crystal; space group; theory; computed electronic band gap [eV]
TiNbAl6; P4/mmm; WC+SOC; 0.00
HfPt4S10; C2/m; rMS-RPBEl; 1.05
Ba4Pd3PtTe4; C2; DFT (PBEsol); 0.15
EuFeGe3; I4mm; hybrid DFT (HSE06); 0.00